Computed values

With DFT-r2SCAN, we obtain for Ti4Ta3 [P21/m] a mean atomic volume of 17.7 A^3/atom. Calculations on the ytterbium beryllium hydride YbBe2H6 [P-1] with DFT-r2SCAN yield an E_form of -0.26 eV per atom. With DFT-r2SCAN, we obtain for Au2Bi2Ge [P-1] a density of states at the Fermi level with spin-orbit coupling of 0.43 per eV per atom. Calculations on the scandium selenide Sc3Se4 [C2/m] with DFT-r2SCAN yield a ρλ along the worst axis of 34.5 ×10⁻¹⁶ Ω m². With r2SCAN+U, we obtain for the rubidium cobalt osmium oxide RbCoOs2O8 [C2/m] a zz component of the Rb electric-field-gradient tensor in its principal axis system of -6.09 ×10²¹ V/m², an EFG asymmetry parameter η at the Rb site of 0.04, an absolute value of the nuclear quadrupole coupling constant of rubidium of 19.6 MHz, a highest Rb NQR frequency of 9.83 MHz, a zz component of the Co electric-field-gradient tensor in its principal axis system of 9.39 ×10²¹ V/m² and an EFG asymmetry parameter η at the Co site of 0.44. Calculations on BCl6Sc4 [Pbam] with DFT-r2SCAN yield a real part of the dielectric constant at a wavelength of 633 nm of 5.2 and an imaginary relative permittivity (2nk) at 633 nm of 7.1. Calculations on Ca2PtSn3 intermetallic [Fmmm] with DFT-r2SCAN yield a shortest Pt–Sn bond length of 2.58 Å, a shortest Ca–Pt bond length of 3.37 Å and a shortest Ca–Sn bond length of 3.37 Å. With DFT-HSE06, we obtain for the lithium actinium copper arsenide LiAcCu2As2 [P-3m1] a theoretical Eg^SOC of 0.00 eV. With DFT-r2SCAN, we obtain for Fe6ZnGe [P-6m2] a zz component of the Zn electric-field-gradient tensor in its principal axis system of 0.60 ×10²¹ V/m², an EFG asymmetry parameter η at the Zn site of 0.00, an absolute value of the nuclear quadrupole coupling constant of zinc of 1.76 MHz and a highest Zn NQR frequency of 0.529 MHz. With DFT-r2SCAN, we obtain for CaPdZnSn2 intermetallic [I-4m2] a ρλ along the worst axis of 17.4 ×10⁻¹⁶ Ω m². With r2SCAN+rVV10, we obtain for Rb2OSeCl4 [Cmcm] a Rb 4p PDOS per atom integrated over occupied states of 6.0, a DOS-weighted average of E − E_VBM over occupied Rb 4p states of -8.61 eV, an O 2p PDOS per atom integrated over occupied states of 4.7, a DOS-weighted average of E − E_VBM over occupied O 2p states of -2.59 eV, a Se 4p PDOS per atom integrated over occupied states of 2.3 and a DOS-weighted average of E − E_VBM over occupied Se 4p states of -4.59 eV. With DFT-r2SCAN, we obtain for the copper rhodium sulfide CuRhS2 [R3m] an electron density-of-states effective mass of 1.7 m_0, an effective density of states for electrons at T = 300 K of 5.8e+19 cm^-3, an energy of the next conduction band above the lowest one of 1.37 eV, an effective hole mass of 2.1 m_0, a hole DOS mass mdh of 7.5 m_0 and a VB effective density of states at 300 K of 5.1e+20 cm^-3.